{"formula": "HfO2 (Pca2₁) doped with Ti at 6.25% of the cation sublattice", "case": "ε = +2% (biaxial), (001) film, Hf30Ti2O64 SQS supercell, uniform P reversal, spacer and polar layers trading places", "xc": "DFT (LDA)", "remark": "not checked against measurements", "relative energy of the reversed state (initial state = 0, dopants not redistributed) [meV per formula unit]": 0.0, "half the switched polarization along c [μC/cm2]": 49.2}